Simulation summary

Zr4Al2SbP in Pm; r2SCAN (remark: doubtful: it includes the strain energy of another functional's geometry); mixing enthalpy with respect to Pmn21 Zr2AlSb and Pmn21 Zr2AlP: 17.02 meV per atom